Calculated properties

Pt8Sr3Zn (Cm, #8) | HSE12s | density of states within about 0.4 eV of the Fermi level: 0.353 states/eV per atom
Al3Pt2Sr2(001) surface (C2/m, #12), 12.9 Å slab | DFT-PBEsol | work function: 3.37 eV
In2BPAs2 (Imm2), neutral As-on-P antisite, 30-atom cell | DFT (LDA) | density of states within about 0.4 eV of the Fermi level: 0.116 states/eV per atom
Cu3O4Sr (P4/mmm, #123) | DFT (r2SCAN) | density of states within about 0.4 eV of the Fermi level: 0.256 states/eV per atom | spin polarisation near the Fermi level: 27.79 % | largest spin moment on one atom: 0.578 μB